First-principles data

1. SnAl2Te (I-42d): HSE06 ΔEf -0.18 eV per atom
2. In2AlNAs2 (I-4m2), +1% biaxial strain in the (001) plane: r²SCAN lattice constant a 4.002 Å, unit cell dimension c 16.46 Å, density ρ 5.298 g/cm³, nearest-neighbor distance averaged over all atoms 2.353 Å, shortest N–X distance (X in the first shell) 2.267 Å, longest N bond length in the first coordination shell 2.267 Å
3. GaSrN (P4/nmm): LDA atomic volume 17.7 A^3/atom
4. MgSnF6 (P312): vdW-DF2 ΔEf -3.10 eV per atom
5. KCa2TaO5 (Immm): CAM-B3LYP atomic volume 14.4 A^3/atom
6. ordered Zr0.75Ti0.25S2 (R-3m): HSE06 (remark: doubtful: the cell and its end members may not have kept one structure) ΔH_mix relative to TiS2 (Fd-3m) and ZrS2 (Fd-3m) 9.835 meV atom⁻¹
7. InCd2AgO4 (I-42m): HISS atomic volume 16.1 A^3/atom
8. ZrSc2MgO6 (R3): vdW-DF-C09 (remark: doubtful) reciprocal of the direction-averaged inverse hole effective mass 2.768 mₑ
9. ordered YAs0.75Sb0.25 (Cmmm): LDA ΔEf -1.51 eV per atom
10. PbB2SnO6 (R-3), +3% uniaxial strain along [0001]: r²SCAN atomic volume 12.3 A^3/atom
11. Ga4PAsSb2 (Pmm2), +1.5% uniaxial strain along [010]: vdW-DF3-opt2 E(ε) − E(0) 1.319 meV atom⁻¹, uniaxial stress (tension positive) 1.230 GPa
12. IrLiSe2 (P-3m1): LDA ΔEf -0.67 eV per atom